Calculated properties

Formula  Symmetry  Theory  Shear modulus [GPa]  Modulus of elasticity [GPa]
Zr10In3Bi3  P-62m  DFT-r2SCAN  46  119